DFT results

2×1-reconstructed Si(100) slab with both atoms of every dimer singly Cl-terminated, N atom (in C4H11N; bonded to 2 H and C, and to Si of the surface; donating 2 H bonds to Cl) of reacted tBuNH2 (bonded to the surface, from which Cl came loose), coverage 0.85 per nm² by r²SCAN+rVV10 (remark: other products may be lower) → min. N-H bond distance 1.03 Å, length of the longest nitrogen–hydrogen bond 1.04 Å, N–C bond length 1.54 Å, interatomic distance of the N-Si bond (adsorbate to substrate) 1.90 Å, H···Cl length of the shortest donated hydrogen bond 2.09 Å, perpendicular height above the outermost heavy atom of the adsorbate-free substrate -0.2 Å